compound; symmetry; case; theory; result
Ni₄B₃; Pnma; -; PBEsol; magnetic moment 0.0 μB/atom
α-PbO₂; -; (010) face; r²SCAN+rVV10; VBM depth below vacuum 7.7 eV
Y₆Bi₁₇TiO₃₆; P1; -; HSE06; computed energy band gap 1.3 eV
CuRhTe₄; P2/m; -; r²SCAN; bulk modulus B 36 GPa